Relaxed structures from a DFT study of the reaction Rh(EtCp)(cod)* + O* → Rh(cyclo[C(CHCH3)CHCHCHCH])(cod)* + OH* on Rh(211) precovered with 7.9 O per nm²

They can include metastable forms and reference structures, such as a clean host or a free molecule. Learned potentials proposed many of the starting structures, and made any amorphous part.

A slab (O14Rh120), relaxed in rev-vdW-DF2 with the first 60 atoms held:
134
Lattice="13.4753 0 0 -2.6951 13.2031 0 0 0 30" pbc="T T F"
Rh 6.738 0 6
Rh -0.27 1.32 6
Rh 6.199 2.641 6
Rh -0.808 3.961 6
Rh 5.66 5.281 6
Rh -1.347 6.601 6
Rh 5.121 7.922 6
Rh -1.887 9.242 6
Rh 4.582 10.562 6
Rh -2.426 11.883 6
Rh 2.156 0.44 6.778
Rh 8.624 1.76 6.778
Rh 1.617 3.081 6.778
Rh 8.085 4.401 6.778
Rh 1.078 5.721 6.778
Rh 7.546 7.042 6.778
Rh 0.539 8.362 6.778
Rh 7.007 9.682 6.778
Rh 0 11.002 6.778
Rh 6.468 12.323 6.778
Rh 11.05 0.88 7.556
Rh 4.043 2.2 7.556
Rh 10.511 3.521 7.556
Rh 3.504 4.841 7.556
Rh 9.972 6.161 7.556
Rh 2.965 7.482 7.556
Rh 9.433 8.802 7.556
Rh 2.426 10.122 7.556
Rh 8.894 11.443 7.556
Rh 1.887 12.763 7.556
Rh 0 0 8.334
Rh 6.468 1.32 8.334
Rh -0.539 2.641 8.334
Rh 5.929 3.961 8.334
Rh -1.078 5.281 8.334
Rh 5.39 6.601 8.334
Rh -1.617 7.922 8.334
Rh 4.851 9.242 8.334
Rh -2.156 10.562 8.334
Rh 4.312 11.883 8.334
Rh 8.894 0.44 9.112
Rh 1.887 1.76 9.112
Rh 8.355 3.081 9.112
Rh 1.347 4.401 9.112
Rh 7.816 5.721 9.112
Rh 0.808 7.042 9.112
Rh 7.277 8.362 9.112
Rh 0.27 9.682 9.112
Rh 6.738 11.002 9.112
Rh -0.269 12.323 9.112
Rh 4.312 0.88 9.89
Rh 10.78 2.2 9.89
Rh 3.773 3.521 9.89
Rh 10.241 4.841 9.89
Rh 3.234 6.161 9.89
Rh 9.702 7.482 9.89
Rh 2.695 8.802 9.89
Rh 9.163 10.122 9.89
Rh 2.156 11.443 9.89
Rh 8.624 12.763 9.89
Rh 12.657 3.956 10.646
Rh 5.661 5.276 10.647
Rh 12.124 6.6 10.626
Rh 5.11 7.919 10.62
Rh 11.57 9.241 10.643
Rh 4.571 10.567 10.642
Rh 6.739 0.004 10.659
Rh 13.202 1.319 10.661
Rh 6.201 2.639 10.659
Rh 11.047 11.884 10.661
Rh 2.144 0.443 11.439
Rh 8.619 1.755 11.441
Rh 1.616 3.068 11.425
Rh 8.09 4.397 11.417
Rh 1.064 5.691 11.42
Rh 7.531 7.033 11.445
Rh 0.516 8.365 11.389
Rh 6.98 9.673 11.411
Rh -0.02 11.02 11.405
Rh 6.463 12.341 11.392
Rh 11.045 0.884 12.198
Rh 4.039 2.2 12.188
Rh 10.485 3.518 12.182
Rh 3.501 4.836 12.17
Rh 9.971 6.154 12.164
Rh 2.949 7.469 12.152
Rh 9.428 8.798 12.164
Rh 2.4 10.126 12.163
Rh 8.879 11.438 12.188
Rh 1.878 12.767 12.187
Rh 6.437 1.304 13.031
Rh 12.879 2.67 13.021
Rh 5.867 3.977 13.022
Rh 12.378 5.323 12.999
Rh 5.368 6.627 12.992
Rh 11.826 7.891 12.998
Rh 4.839 9.201 12.988
Rh 11.267 10.509 13.026
Rh 4.276 11.853 13.024
Rh 10.747 13.199 13.011
Rh 0.767 7.062 13.684
Rh 6.693 10.971 13.68
Rh 1.307 4.491 13.843
Rh 7.771 5.764 13.825
Rh 7.201 8.375 13.767
Rh 0.299 9.601 13.759
Rh 8.891 0.352 14.222
Rh 1.832 1.783 14.209
Rh 8.321 3.087 14.16
Rh -0.277 12.257 14.158
Rh 2.672 8.785 14.406
Rh 10.847 2.177 14.539
Rh 3.806 3.541 14.543
Rh 10.37 4.869 14.515
Rh 3.27 6.287 14.452
Rh 9.747 7.539 14.495
Rh 9.115 10.15 14.541
Rh 2.209 11.343 14.487
Rh 4.363 0.889 14.551
Rh 8.693 12.717 14.564
O 0.868 0.151 14.732
O 0.334 2.994 14.707
O 6.814 4.275 14.7
O -1.136 10.53 14.687
O 5.273 11.868 14.73
O 7.342 1.476 14.75
O 9.053 5.997 15.435
O 8.286 8.576 15.419
O 2.562 4.84 15.465
O 3.217 2.042 15.648
O 9.726 3.383 15.605
O 1.135 12.452 15.603
O 10.239 0.686 15.674
O 9.053 11.429 15.918
